Simulation summary

| Crystal | Space group | Theory | Remark | Excess enthalpy over a mechanical mixture of Fm-3m LiH and Fm-3m NaH [meV atom⁻¹] |
|---|---|---|---|---|
| cubic ordered Na0.75Li0.25H | Pm-3m, no. 221 | GGA-PBEsol | doubtful: the cell and its end members may not have kept one structure | 42.59 |